Computed values

At the DFT (PBEsol) level, tungsten dioxide [Fm-3m] (-0.5% isotropic strain within the (001) plane) shows an average DOS within approximately ±0.2 eV of the Fermi level of 1.385 states/eV per atom, a mean Fermi velocity ⟨vF⟩ of 2.078 10⁵ m/s, a Drude plasma energy ħω_p averaged over directions of 4.561 eV, a basal-plane Drude plasma energy ħω_p of 4.570 eV, a bare c-axis plasma frequency ωp,c of 4.544 eV and a ρ0λ averaged over transport directions of 5.755 10⁻¹⁶ Ω m².
At the MS-PBEl level, Sc4SiSeS2 [P2/m] shows an average DOS within approximately ±0.2 eV of the Fermi level of 0.373 states/eV per atom.